At the HISS level, a Si dangling bond with O_3 back-bonding and an added S, near the SiO2-on-Si(110) interface (4.3 Å into the a-SiO2 from interface 2) (remark: one site in one model; shallow levels aren't counted; a lower structure may be missing) shows a stable charge state at the Si VBM of 0.00 e and a stable charge state with the Fermi level at the conduction band minimum of Si of -1 e.
At the r2SCAN level, a Si vacancy containing 3 H atoms close to the interface between Si4O5N2 and the underlying Si(001) (located in Si, interface 1 at a distance of 3.4 Å) (remark: one site in one model; shallow levels aren't counted) shows a stable charge state at the Si VBM of 0.00 e and a stable charge state with the Fermi level at the conduction band minimum of Si of -1 e.
At the HSE06 level, V_Si near the interface of HfO2 over SiO2 on Si(110) (4.4 Å into the Si from interface 4, the lower (110) face of Si against SiO2, at a site bonded to 4 Si) (remark: one site in one model; shallow levels aren't counted; a nearby site is lower; a lower state of another sort isn't counted; a broken-symmetry spin state) shows a stable charge state at the Si VBM of 1 e and a stable charge state with the Fermi level at the conduction band minimum of Si of -2 e.
At the HSE06 level, V_Si near the interface of ZrO2 over SiO2 on Si(001) (in Si, d = 7.2 Å from interface 1 (top Si(001) face/SiO2), site CN = 4 (Si)) (remark: one site in one model; shallow levels aren't counted; a nearby site is lower; a lower state of another sort isn't counted; the defect moves or rebonds away from this site) shows a stable charge state at the Si VBM of 1 e and a stable charge state with the Fermi level at the conduction band minimum of Si of -2 e.